Q: What does HSE12s give for LaAu2Zn2B (space group P4/mmm)?
A: The atomic volume is 18.4 Å³ per atom.

Q: What does r2SCAN meta-GGA give for BeNaAgSiSe4 (space group I-4)?
A: The computed bandgap is 2.03 eV.